First-principles data

formula	space group	system	method	remark	Ea for diffusion at constant cv [eV]
HfC	Fm-3m	Ir migration by the vacancy mechanism, on Hf's site, paired with a vacancy of Hf	PBEsol on r2SCAN geometries	the same calculation in r2SCAN missed its lab check	4.19
vanadium aluminium carbide	P63/mmc, No. 194	Li diffusing by the vacancy mechanism, occupying the Al lattice site, associated with a missing Al atom	optB86b-vdW on r2SCAN geometries	the same calculation in r2SCAN missed its lab check	0.93
dipalladium silicide	P-62m, No. 189	K diffusing by the vacancy mechanism, occupying the Pd lattice site, associated with a missing Pd atom	RPBE on r2SCAN geometries	the same calculation in r2SCAN missed its lab check	0.68
tungsten hemicarbide	P-31m, No. 162	Pd diffusing by the vacancy mechanism, occupying the W lattice site, associated with a missing W atom	PBEsol on r2SCAN geometries	the same calculation in r2SCAN missed its lab check	2.76
Ni2Al3	P-3m1, No. 164	Os diffusing by the vacancy mechanism, occupying the Al lattice site, associated with a missing Al atom	RPBE on r2SCAN geometries	the same calculation in r2SCAN missed its lab check	1.11
ScAl	Pm-3m, No. 221	Hf diffusing by the vacancy mechanism, occupying the Sc lattice site, associated with a missing Sc atom	PBEsol on r2SCAN geometries	the same calculation in r2SCAN missed its lab check; the whole cell distorts, so it may depend on the cell's size	1.78
niobium subnitride	P-31m, No. 162	Ca diffusing by the vacancy mechanism, occupying the Nb lattice site, associated with a missing Nb atom	r2SCAN	this method missed its lab check	3.23
titanium diboride	P6/mmm, No. 191	Os diffusing by the vacancy mechanism, occupying the Ti lattice site, associated with a missing Ti atom	r2SCAN	this method missed its lab check; may not be converged with the cell's size	4.97
vanadium(III) nitride	P-6m2, No. 187	Mo diffusing by the vacancy mechanism, occupying the V lattice site, associated with a missing V atom	optB86b-vdW on r2SCAN geometries	the same calculation in r2SCAN missed its lab check	2.61
tungsten monocarbide	P-6m2, No. 187	In diffusing by the vacancy mechanism, occupying the W lattice site, associated with a missing W atom	RPBE on r2SCAN geometries	the same calculation in r2SCAN missed its lab check	3.16
titanium disilicide	Cmcm, No. 63	Os diffusing by the vacancy mechanism, substituting for Ti, with an Ti vacancy partner, cell setting a < c < b	optB86b-vdW on r2SCAN geometries	the same calculation in r2SCAN missed its lab check; an upper bound	3.98
Ru2Al3	I4/mmm, No. 139	Ni diffusing by the vacancy mechanism, occupying the Al lattice site, associated with a missing Al atom	optB86b-vdW on r2SCAN geometries	the same calculation in r2SCAN missed its lab check; an upper bound	0.74
IrAl	Pm-3m, No. 221	Ag diffusing by the vacancy mechanism, occupying the Ir lattice site, associated with a missing Ir atom	optB86b-vdW on r2SCAN geometries	the same calculation in r2SCAN missed its lab check; an upper bound	4.36
Ni3Si	Pm-3m	La migration by the vacancy mechanism, on Ni's site, paired with a vacancy of Ni	r2SCAN	this method missed its lab check; an upper bound	0.08
tungsten silicide	I4/mmm, No. 139	Zr diffusing by the vacancy mechanism, occupying the W lattice site, associated with a missing W atom	RPBE on r2SCAN geometries	the same calculation in r2SCAN missed its lab check; may not be converged with the cell's size; an upper bound	6.38
tantalum(III) nitride	P-6m2, No. 187	Os diffusing by the vacancy mechanism, occupying the N lattice site, associated with a missing N atom	optB86b-vdW on r2SCAN geometries	the same calculation in r2SCAN missed its lab check; may not be converged with the cell's size	1.39
ruthenium monosilicide	Pm-3m, No. 221	Ca diffusing by the vacancy mechanism, occupying the Ru lattice site, associated with a missing Ru atom	RPBE on r2SCAN geometries	the same calculation in r2SCAN missed its lab check; may not be converged with the cell's size; an upper bound	2.77
cobalt disilicide	Fm-3m, No. 225	Sb diffusing by the vacancy mechanism, occupying the Si lattice site, associated with a missing Si atom	PBEsol on r2SCAN geometries	the same calculation in r2SCAN missed its lab check; an upper bound	1.31
iridium monosilicide	Pnma, No. 62	La diffusing by the vacancy mechanism, Si sublattice, paired with V_Si, lattice parameters b < a < c	RPBE on r2SCAN geometries	the same calculation in r2SCAN missed its lab check; may not be converged with the cell's size; an upper bound	-0.35
zirconium disilicide	Cmcm, No. 63	Pd diffusing by the vacancy mechanism, Zr-site substitution with a V_Zr partner, c < a < b setting	RPBE on r2SCAN geometries	the same calculation in r2SCAN missed its lab check	3.38
ruthenium monoaluminide	Pm-3m, No. 221	Rh diffusing by the vacancy mechanism, occupying the Ru lattice site, associated with a missing Ru atom	r2SCAN	this method missed its lab check	2.12
nickel disilicide	Fm-3m, No. 225	K diffusing by the vacancy mechanism, occupying the Si lattice site, associated with a missing Si atom	r2SCAN	this method missed its lab check	0.47